DFT results

| Crystal | Symmetry | Functional | Assured complexity factor of the electrons in HSE06 | Assured density-of-states mass of the electrons in HSE06 [mₑ] | Least vertical distance from the electrons' band to the next, near its edge, in HSE06, up to 5 eV [eV] | Mean mass of the heavier carrier in HSE06 [mₑ] |
|---|---|---|---|---|---|---|
| InZnLiAsP | Pmm2, no. 25 | HSE06 | 0.9 | 0.09 | 0.61 | 0.30 |